Within r²SCAN+rVV10//rev-vdW-DF2, Ir(cyclo[CCHCHCHCH])(cod) adsorbed on Ir(100) (cod: 1,5-cyclooctadiene) (remark: the same calculation in rev-vdW-DF2 missed its lab check; an adsorbate's ring lies on the surface, and has nearly left its metal) is found to have an E_form (ref. Ir(s), CH₄(g), H₂(g)) of 10.62 eV.

Within rev-vdW-DF2, CH3CHI adsorbed on Ru(0001) precovered with 2.5 acac per nm² (1.59 nm² cell, acac: acetylacetonate) (remark: this method missed its lab check on clean surfaces) is found to have a reaction energy to form it from the gases CH₄, HI and H₂ of 1.20 eV.

Within RPBE//rev-vdW-DF2, cyclo[C(C)CHCHCHCH](ads) on HfSi(210) (Si-terminated, axis convention b < c < a) (remark: the same calculation in rev-vdW-DF2 missed its lab check) is found to have a reaction energy of formation from gaseous CH₄ and gaseous H₂ of 8.38 eV.

Within HSE, C on Si's site near the interface of nitrided SiO2 on the polar faces of 4H-SiC (3.9 Å into the 4H-SiC from interface 2, the C face, (000-1), of 4H-SiC against nitrided SiO2, at a site bonded to 4 C, Fermi level at the VBM of 4H-SiC, against graphite and Si) (remark: one site in one model; not checked against measurements) is found to have an E^f (q = +1) of 4.28 eV, an E^f (q = 0) of 4.01 eV, an E^f (q = -1) of 7.72 eV and an E^f (q = -2) of 10.74 eV.

a vacancy on the Si site near the interface of HfO₂/SiO₂ on Si₀.₇₅Ge₀.₂₅(001) pseudomorphic to Si (7.3 Å into the Si0.75Ge0.25 from interface 4, the lower (001) face of Si0.75Ge0.25 against SiO2, at a site bonded to 1 Ge + 3 Si, Fermi level at the VBM of Si0.75Ge0.25, against Si) was studied in HSE (remark: one site in one model; includes a wider rearrangement of the stack; the carrier is trapped on other atoms nearby; not checked against measurements), where its E^f (q = +1) equals 3.63 eV.

H atom adsorbed on Mo(321) at a C₆H₆ precoverage of 1.8 nm⁻² (surface cell area 1.67 nm²) was studied in r²SCAN+rVV10//rev-vdW-DF2 (remark: the same calculation in rev-vdW-DF2 missed its lab check on clean surfaces), where its E_f [reference species: H₂(g)] equals -0.83 eV.

the CH₂ adsorbate on the silicon-terminated (111) face of NiSi₂ already covered by 15.6 additional silicon atoms per square nanometer (surface cell area 1.15 nm²) was studied in r²SCAN+rVV10//rev-vdW-DF2 (remark: the same calculation in rev-vdW-DF2 missed its lab check on clean surfaces; the surface itself rearranges; an adsorbed state may be short-lived), where its reaction energy of formation from gaseous CH₄ and gaseous H₂ equals 1.14 eV and its change in adsorbate binding energy from the clean surface (positive = weakened, negative = strengthened) equals 0.00 eV.

Within r²SCAN+rVV10//rev-vdW-DF2, Al(CH₃)F/Pt(111) (remark: the same calculation in rev-vdW-DF2 missed its lab check; a bond is so stretched that an adsorbate may be little more than its pieces; some starts fell apart, so it may be short-lived) is found to have an E_f (vs. Al(s), CH₄(g), HF(g), H₂(g)) of -3.45 eV.

Within rev-vdW-DF2, Ru(CO)₂ on the Al-terminated (100) surface of RuAl precovered with 16.7 O/nm² (surface cell area 1.07 nm²) (remark: this method missed its lab check on clean surfaces; the surface itself rearranges; the layer rearranges into a lower form than its reference; the layer has a lower arrangement that the search missed) is found to have an E_f (vs. Ru(s), CH₄(g), H₂O(g), H₂(g)) of 3.60 eV.

Al_Si near the SiO₂/Al₀.₂₅Ga₀.₇₅N polar-face interfaces (1.3 Å into the amorphous SiO2 from interface 2, the N face, (000-1), of Al0.25Ga0.75N against SiO2, at a site bonded to 1 N + 3 O, Fermi level at the VBM of Al0.25Ga0.75N, against fcc Al and Si) was studied in HISS (remark: one site in one model; a hybrid's energy for a metal is a doubtful reference; not checked against measurements), where its E^f (q = +1) equals 0.23 eV, its E^f (q = 0) equals 1.45 eV and its E^f (q = -1) equals 2.46 eV.

Within HSE, a single N₂ molecule in an interstitial position in amorphous 5:1 Ga-Zn oxide (void-adjacent site where it sits as molecular N₂ in charge state 0, neither N bonded to a metal, EF at the CBM, relative to N₂ gas) (remark: a learned potential made the glass; not checked against measurements; without dispersion; one site in one model) is found to have a defect formation energy E^f[X^q] for q = 0 of 1.60 eV.

OH on the Si-terminated tetragonal WSi₂(112) surface at an initial O coverage of 14.5 atoms/nm² (surface cell area 1.24 nm²) was studied in r²SCAN+rVV10//rev-vdW-DF2 (remark: the same calculation in rev-vdW-DF2 missed its lab check on clean surfaces; the surface itself rearranges; the layer rearranges into a higher form than its reference, and a lower one may exist; the layer has a lower arrangement that the search missed; may include a further rebuilding of the surface), where its reaction energy of formation from gaseous H₂O and gaseous H₂ equals -1.90 eV and its change in adsorbate binding energy from the clean surface (positive = weakened, negative = strengthened) equals -0.36 eV.

fluorine interstitial (F_i) in amorphous Ga-Zn oxide with Ga:Zn = 1:1 (site where it relaxes to a fluoride ion in the -1 charge state, d(F–Zn) = 2.01, 2.03, 2.43 Å, EF = EC, μ_F = ½E(F₂)) was studied in HSE (remark: a learned potential made the glass; not checked against measurements; one site in one model; includes a lasting rearrangement of the glass), where its defect formation energy E^f[X^q] for q = -1 equals -4.21 eV.

vacant Ga site near the interface of pseudomorphic Al₀.₂₅Ga₀.₇₅N on GaN(0001) (1.6 Å into the Al0.25Ga0.75N from interface 1, the Ga face, (0001), of GaN against Al0.25Ga0.75N, at a site bonded to 4 N, Fermi level at the VBM of GaN, against α-Ga) was studied in r²SCAN (remark: one site in one model; the defect moves or rebonds away from this site; not checked against measurements), where its E^f (q = +3) equals 7.11 eV and its E^f (q = +2) equals 7.50 eV.

SiI₂CH₃ adsorbed on Ti₅Si₃(0001) exposing both Si and Ti atoms was studied in rev-vdW-DF2 (remark: this method missed its lab check; the program warned about an electronic state), where its ΔEf [CH₄(g)/SiH₄(g)/HI(g)/H₂(g) reference] equals -4.21 eV.

Within RPBE//rev-vdW-DF2, NHN/Rh(100) (remark: the same calculation in rev-vdW-DF2 missed its lab check) is found to have a reaction energy of formation from gaseous NH₃ and gaseous H₂ of 1.62 eV.